[r²SCAN on HSE06 geometries] C in Fd-3m, Mg on C's site next to Sn on C's site, charge -1, spin 1/2, about C1 symmetry, nucleus: C with 4 C at 1.45 to 1.65 Å and 1 Mg at 1.84 Å, 3.07 Å from the atom with the most spin (remark: in a test radical the isotropic part was over 25% off the all-electron value): ¹³C Fermi contact term a = -15.9 MHz, ¹³C anisotropic hyperfine parameter b (A∥ = a + 2b) = 1.61 MHz
[PBEsol on HSE06 geometries] 4H-SiC in P63mc, Rh on Si's site, 4H polytype, charge -2, spin 3/2, on the hexagonal site of Si, about C3v symmetry, nucleus: C with 4 Si at 1.86 to 1.91 Å, 4.77 Å from the atom with the most spin, mean of 9 alike: ¹³C Fermi contact term a = 7.00 MHz, ¹³C anisotropic hyperfine parameter b (A∥ = a + 2b) = 0.82 MHz, Voronoi spin population of the atom = 0.024 electrons